When tetragonal ordered Cd0.25Zn0.75O (space group P-4m2) is calculated with PBEsol (remark: without LO-TO splitting), the highest zone-center phonon is 521 cm-1.

We ran MACE-MPA-0 (machine-learned potential) on tetragonal AlOsMn (space group P4/nmm) (remark: without LO-TO splitting) and found that its highest zone-center phonon is 309 cm-1.

When trigonal Zn5CdS4Te2 (space group P3m1) is calculated with r2SCAN (remark: without LO-TO splitting), the highest zone-center phonon is 331 cm-1.

When LaHBrI (space group P63mc) is calculated with HSE06+D3 (remark: without LO-TO splitting), the highest zone-center phonon is 953 cm-1.

When orthorhombic Mo5Nb3 (space group Fmmm) is calculated with HSE06 (remark: without LO-TO splitting), the highest zone-center phonon is 293 cm-1.

When GaAl3P3Sb (space group Cm) (-1% uniaxial strain along [010]) is calculated with PBEsol (remark: without LO-TO splitting), the highest zone-center phonon is 421 cm-1.

When rhombohedral AgSiP (space group R3m) is calculated with SOGGA (remark: without LO-TO splitting), the highest zone-center phonon is 539 cm-1.

We ran PET-OMat-S (machine-learned potential) on Ga4Al2N4SbP (space group Cm) (+1.5% biaxial strain in the (100) plane) (remark: without LO-TO splitting) and found that its highest zone-center phonon is 612 cm-1.

When Ba2GeAl (space group R3m) is calculated with PET-OMAD-S (machine-learned potential) (remark: without LO-TO splitting), the highest zone-center phonon is 321 cm-1.

When A15 Cr3Ge (-4.5% biaxial strain in (111), no Poisson relaxation) is calculated with r2SCAN (remark: without LO-TO splitting), the highest zone-center phonon is 394 cm-1.

We ran PBEsol on tetragonal MgLiNaTe2 (space group I-4m2) (remark: without LO-TO splitting) and found that its highest zone-center phonon is 333 cm-1.

When Ba2SeTe (space group R-3m) is calculated with r2SCAN (remark: without LO-TO splitting), the highest zone-center phonon is 120 cm-1.

When tetragonal NiPd2Ta (space group P4/mmm) is calculated with PBEsol (remark: without LO-TO splitting), the highest zone-center phonon is 225 cm-1.

We ran PBEsol on KCuS (space group P63/mmc) (remark: without LO-TO splitting) and found that its highest zone-center phonon is 261 cm-1.

We ran HSE06 on trigonal CdKSbCl6 (space group P312) (-2% isotropic strain within the (0001) plane) (remark: without LO-TO splitting) and found that its highest zone-center phonon is 253 cm-1.

When Ba2ZrFeO6 (space group Fm-3m) is calculated with PET-OMat-S (machine-learned potential) (remark: without LO-TO splitting), the highest zone-center phonon is 612 cm-1.

We ran PBEsol on trigonal HgCd5S4Te2 (space group P3m1) (remark: without LO-TO splitting) and found that its highest zone-center phonon is 287 cm-1.

We ran WC on Heusler YAu2In (space group Fm-3m) (remark: without LO-TO splitting) and found that its highest zone-center phonon is 156 cm-1.

When tetragonal ordered Sn0.3Si0.7 (space group I-4m2) is calculated with HSE06 (remark: without LO-TO splitting), the highest zone-center phonon is 477 cm-1.

We ran PBEsol on orthorhombic Sc2Se3 (space group Immm) (uniaxial [010] strain of +1%) (remark: without LO-TO splitting) and found that its highest zone-center phonon is 279 cm-1.

When orthorhombic Al5N3PAs (space group Imm2) is calculated with PBEsol (remark: without LO-TO splitting), the highest zone-center phonon is 633 cm-1.

We ran GAM on tetragonal Al2VHf (space group P4/mmm) (remark: without LO-TO splitting) and found that its highest zone-center phonon is 354 cm-1.

When triclinic WSc5YO12 (space group P1) (+2% biaxial strain in (001), no Poisson relaxation) is calculated with PBEsol (remark: without LO-TO splitting), the highest zone-center phonon is 790 cm-1.

When Eu4Pt (space group P2/m) is calculated with HSE06 (remark: without LO-TO splitting), the highest zone-center phonon is 109 cm-1.